Simulation summary

Within r2SCAN+rVV10, an F atom (bonded to 3 Mo of the surface) of the adsorbed product of the step WF5* → WF4* + F* (earlier: WF6 dissociates at its bond to F) on Mo(110) (clean surface) (adsorbed at an areal density of 0.89/nm²) (remark: the product may have lower forms) is found to have a shortest bond length F-Mo (to the surface) of 2.13 Å, a longest bond length F-Mo (to the surface) of 2.30 Å and a height above the adsorbate-free surface's top heavy atom of 1.5 Å.